When the surface reaction (CH3)3CNH2_ads → CH3C(CH2)(CH3)NH2_ads + H_ads on Ru(0001) with 2.0 × 10¹⁴ cm⁻² of preadsorbed CH2CHCHCH2 (lateral cell area: 1.02 nm²) is calculated with RPBE//rev-vdW-DF2, the coverage-induced shift of the transition-state energy from its clean-surface value, both relative to the gas phase is 0.77 eV.
When the reaction MoCp2Cl2* → Mo(cyclo[CCHCHCHCH])CpCl2* + H* on Mo(110) precovered with 11.4 H per nm² (1.75 nm² cell) is calculated with r2SCAN+rVV10//rev-vdW-DF2 (remark: the same calculation in rev-vdW-DF2 missed its lab check on clean surfaces' barriers; it binds differently on the clean surface), the coverage-induced shift of the transition-state energy from its clean-surface value, both relative to the gas phase is 1.28 eV.